Calculated properties

We ran HISS on the (100) surface of Cd3SnSe4 (I-42m) (9.4 Å film) and found that its ionization potential is 5.86 eV.
We ran DFT (r2SCAN) on B2PSb(11-20) surface (R3m) (film 8.6 angstroms in thickness) and found that its ionization potential is 5.14 eV.
We ran HISS+SOC on a (100)-oriented slab of K2NaNbSe4 (around 12 Å in thickness, indices relative to the ordered structure's axes, outermost Se exchanged for Te) and found that its ionization potential is 6.25 eV.
When the (10-11) surface of NaMnCl3 (R-3) (10.8 Å film) is calculated with DFT (r2SCAN), the ionization potential is 5.87 eV.
When a freestanding sheet of BaPb2C2O6F2 (R-3m) (layer number N = 1) is calculated with HSE12s, the ionization potential is 6.30 eV.
When a freestanding sheet of SnPtSSe3 (Cm) (2L) is calculated with rev-vdW-DF2 (remark: doubtful), the ionization potential is 5.85 eV.
When Cu2GeSe3(110) surface (Cmc2_1) (film 11.7 angstroms in thickness) is calculated with LDA+U, the ionization potential is 5.40 eV.
When NaTl2CrCl6(10-10) surface (P-3m1) (film 6.0 angstroms in thickness) is calculated with DFT (PBEsol), the ionization potential is 5.66 eV.
We ran DFT (r2SCAN) on a neutral Se-on-Te antisite (Se_Te) (site 4 of 6) in a sheet of Bi5SbSe3Te6 (supercell of 30 atoms) (remark: doubtful) and found that its ionization potential is 5.68 eV.
We ran HISS on a freestanding sheet of HfW2O8 (P-3m1) (2L) and found that its ionization potential is 10.92 eV.
We ran DFT (r2SCAN) on Na4AgCl5(11-20) surface (R-3m) (film 7.9 angstroms in thickness) and found that its ionization potential is 5.61 eV.
When the (100) surface of CsLiMgS2 (I-4m2) (8.3 Å film) is calculated with SCAN+rVV10, the ionization potential is 5.30 eV.